{"compound": "diamond cubic Si", "space_group": "Fd-3m", "system": "S on Si's site next to interstitial H, charge 0, spin 1/2, about C3v symmetry, nucleus: Si with 1 H at 1.52 Å and 3 Si at 2.33 Å, 4.53 Å from the atom with the most spin", "method": "DD-PBE0 on HSE06 geometries", "remark": "the cell is far too small for this state", "net spin on the atom (in its Voronoi cell) [electrons]": 0.006}
{"compound": "amorphous oxide of In and Ga in the atomic ratio 1:2", "system": "O atom (bonded to 1 In and 2 Ga; 2.48 Å from the defect) at an O vacancy with two H 3.5 and 4.1 Å away (charge 0; as two H on metals; the missing O was bonded to 1 In and 2 Ga; the metals nearest to the vacant site are Ga at 2.0 Å, In at 2.0 Å, Ga at 2.3 Å, In at 3.0 Å and In at 3.5 Å)", "method": "r²SCAN", "remark": "not checked against measurements; a learned potential made the glass; with the core hole its sign may differ", "initial-state O 1s binding-energy shift (relative to its element's mean in the defect-free film) [eV]": 0.29, "initial-state O 1s binding-energy shift (relative to the same atom without the defect) [eV]": 0.64}
{"compound": "Ba/Nb co-doped tetragonal ZrO2 (P42/nmc) with 6.25% Ba and 12.5% Nb on the cation sites", "system": "0 GPa, Zr26Nb4Ba2O64 quasirandom supercell, single configuration", "method": "HSE", "remark": "the same calculation in r2SCAN+rVV10 missed its lab check; the tetragonal cell is distorted, and is tetragonal only on average; the cell is held, and may deform if free", "mean static permittivity (at fixed strain)": 29.9, "lowest principal static permittivity (at fixed strain)": 18.2, "middle principal static permittivity (at fixed strain)": 26.5, "highest principal static permittivity (at fixed strain)": 44.9}
{"compound": "excess Ir atom in non-crystalline Ta2O5", "system": "charge state q = 0, arithmetic mean over cells", "method": "r²SCAN", "remark": "not checked against measurements; a learned potential made the glass", "barrier to migrate 10 Å from its lowest site [eV]": 1.50}
{"compound": "rutile TiO2 with 2 Ga for Ti and 1 Mo for Ti in 16 formula units", "system": "lowest arrangement found, stress-free, space group Fmm2, the ideal rutile cell's axes a ≤ b", "method": "DFT-LDA", "remark": "not checked against measurements; functionals disagree on whether it's polar; the cell is polar, so this may be a frozen ferroelectric's response; undoped rutile TiO2 comes out much too soft; includes local shifts around the defects", "ionic polarization from formal charges [μC/cm²]": 2.8}
{"compound": "amorphous oxide of In and Ga in the atomic ratio 2:1", "system": "O atom (bonded to 2 In and 1 Ga; 3.08 Å from the defect) at an O vacancy (charge 0; the missing O was bonded to 1 In and 2 Ga; nearest metals In at 1.5 Å, Ga at 1.9 Å, In at 3.2 Å, Ga at 3.2 Å and Ga at 3.4 Å)", "method": "LAK on r2SCAN geometries", "remark": "such values missed their lab check; a learned potential made the glass; includes a lasting rearrangement of the glass", "quadrupole coupling C_Q of ¹⁷O [MHz]": 4.31}
{"compound": "β-Si3N4(0001) with 6.0 NH2 and 6.0 NH per nm²", "system": "band of the wag of CH2 bonded to two C (mixed with the bend of CH bonded to two C and Ru; the higher in wavenumber of 2 such; one mode per cell) at the reacting site after the step Ru(chd)(CO)3 → Ru(chd)(CO)2* + CO (chd = 1,3-cyclohexadiene), 1.5 nm² cell", "method": "r2SCAN+rVV10", "remark": "such values missed their lab check in r2SCAN+rVV10; the product may have lower forms", "harmonic wavenumber [cm-1]": 1323, "harmonic wavenumber with D in place of H [cm-1]": 1040}
{"compound": "α-Al2O3", "space_group": "R-3c, rhombohedral", "system": "Co interstitial defect, charge 0, spin 1/2, about C1 symmetry, nucleus: O with 4 Al at 1.89 to 2.00 Å and 1 Co at 2.24 Å, 2.24 Å from the atom with the most spin", "method": "HSE", "remark": "this charge is never the stable one", "net p spin on the atom (in its PAW sphere) [electrons]": 0.014}
{"compound": "F-43m AlSb host with oxygen incorporated at 3.12% of the antimony lattice positions (5.4×10²⁰ cm⁻³)", "system": "neutral dopants repeated periodically, r2SCAN-rVV10 lattice constants of the undoped host, site symmetry 3m, SOC neglected", "method": "TASK on r2SCAN geometries", "remark": "not checked against measurements", "calculated mean energy of the minority-spin impurity band in the gap (above the valence band edge) [eV]": 1.68, "calculated bottom of the minority-spin impurity band in the gap (above the valence band edge) [eV]": 1.30, "calculated top of the minority-spin impurity band in the gap (above the valence band edge) [eV]": 1.84, "filling of the minority-spin impurity band in the gap [%]": 0.0, "share on O of the minority-spin impurity band in the gap [%]": 8, "share on O's neighbors of the minority-spin impurity band in the gap [%]": 24}
{"compound": "Ir grain-boundary diffusion in the (11-21)[1-100] symmetric tilt GB of HCP Ru", "method": "r²SCAN", "remark": "this method missed its lab check", "energy of the substitutional Ir above the most stable state of Ir there [eV]": 0.00, "energy of the pair of substitutional Ir and a vacancy on Ru sites above the most stable state of Ir there [eV]": 1.86}
{"compound": "amorphous Ga2O3", "system": "O atom (bonded to 3 Ga; 2.86 Å from the defect) at interstitial H (charge -1; as H on metal; nearest metals Ga at 1.5 Å, Ga at 2.6 Å, Ga at 2.6 Å, Ga at 2.7 Å and Ga at 3.4 Å)", "method": "LAK on r2SCAN geometries", "remark": "such values missed their lab check; a learned potential made the glass; usually not the lowest form at this charge", "quadrupole coupling C_Q of ¹⁷O [MHz]": 5.71}
{"compound": "amorphous In-Zn oxide (In:Zn = 1:5)", "system": "Zn atom (bonded to 4 O; 3.52 Å from the defect) at an O vacancy holding two H (charge 0; as two H on metals; the missing O was bonded to 2 In and 2 Zn; nearest metals Zn at 2.1 Å, Zn at 2.1 Å, In at 2.2 Å, In at 2.8 Å and Zn at 3.2 Å)", "method": "LAK on r2SCAN geometries", "remark": "such values missed their lab check; a learned potential made the glass", "quadrupole coupling C_Q of ⁶⁷Zn [MHz]": -13.8}
{"compound": "Sn atom occupying an Zr site in amorphous Cu50Zr50", "system": "mean of the per-site values", "method": "PBEsol on r2SCAN geometries", "remark": "not checked against measurements; a learned potential made the glass; only 1 site gave a value", "substitution energy (against bulk Sn and bulk Zr) [eV]": -0.58}
{"compound": "bare (001) surface of the monoclinic polymorph of HfO2", "system": "ordered monolayer of the thiol C11H22S (R-SH → RS* + H*, R = undec-10-enyl, H* on a surface anion)", "method": "optB88-vdW on rev-vdW-DF2 geometries", "remark": "not checked against measurements; the surface may rebuild to a lower form; a small difference, which magnifies errors; at one density or more, includes a rearrangement of the surface", "reaction energy per added molecule (on going from 2.53 to 3.79 per nm², negative if favourable) [eV]": -2.6}
{"compound": "clean Al(111) + 10.9 F/nm²", "system": "recoil ejection of AlF from the surface, AlF kicked as a unit along the outward surface normal, shared ligands included, bound by 6 Al-Al and 1 F-Al bonds, Al 4.28 Å below the topmost atom, 0.83 nm² supercell, T = 0 K, one 4.375 eV recoil trajectory", "method": "r2SCAN molecular dynamics", "magnetic moment within the AlF's atomic spheres (at 220.71 fs) [μB]": 0.00, "magnetic moment within the AlF's atomic spheres (at 282.82 fs) [μB]": 0.00, "magnetic moment within the AlF's atomic spheres (at 351.47 fs) [μB]": 0.00, "magnetic moment within the AlF's atomic spheres (at 429.93 fs) [μB]": 0.00}
{"compound": "Si dangling bond (backed by two Si and one Ge) with added NH2 near the interface of SiO2 on Si0.5Ge0.5(001) strained to Si", "system": "at a depth of 0.8 Å in the Si0.5Ge0.5 from interface 2", "method": "HSE", "remark": "one site in one model; shallow levels aren't counted; a lower structure may be missing; its depth differs with its charge", "stable charge across the gap of Si0.5Ge0.5 [e]": 0.00}